With r²SCAN+D3(BJ), we obtain for Ge2S3Se (Cm) a calculated maximum gap around the Fermi energy of 1.915 eV and a calculated HOMO-LUMO gap of 1.915 eV.
With TM, we obtain for BiInMn2O6 (R3) a largest local magnetic moment (spin contribution) of 4.108 μ_B.
With r²SCAN, we obtain for the (100) surface of SrInP (Pnma) (3.7 Å film) an ionization potential (IP) of 3.73 eV.
With HSE06+D3(BJ), we obtain for a neutral Br interstitial in PbBrI (R-3m) (24-atom cell, from the pure elements) (remark: doubtful: it includes the strain energy of another functional's geometry) an E_f of 0.80 eV.
With GGA-PBEsol, we obtain for Zr_{Sr} in BaSrMgTaO6 (F-43m) (substitution level 1/4) a N(E) within ~0.4 eV of EF of 0.567 states/eV per atom.
With r²SCAN, we obtain for a (100)-oriented surface of KBiO2 (C2/c) (6.4 Å thick layer) an E_surf of 0.49 J m-2.
Calculations on a (010)-oriented surface of Al2NP (Cm) (3.5 Å thick layer) with r²SCAN+D4 yield an electron affinity χ of 2.99 eV.
With r²SCAN+D3(BJ), we obtain for Bi substituting for S in ZrSSe (P63mc) (1 in 8) (remark: doubtful: the moment doesn't fit the electron count, so bands are partly filled on this k-mesh) a net spin magnetisation per cell of 0.556 μ_B and a largest local magnetic moment (spin contribution) of 0.218 μ_B.
With HISS, we obtain for a (001) film of Pb2O3 (about 9 Å thick, with Ge for the outermost Pb) an ionization potential (IP) of 5.98 eV.
With GGA-PBEsol, we obtain for In_{Zn} in ZnTiSiO5 (Cc) (substitution level 1/4) a net spin magnetisation per cell of 0.926 μ_B and a largest local magnetic moment (spin contribution) of 0.253 μ_B.
Calculations on K2PbSn2Se4 (C2/m) with r²SCAN yield an electron band mass of 0.29 m0.
Calculations on a neutral O vacancy in Y3CuO (Cmcm) (30-atom cell) with HSEsol yield a N(E) within ~0.4 eV of EF of 0.670 states/eV per atom.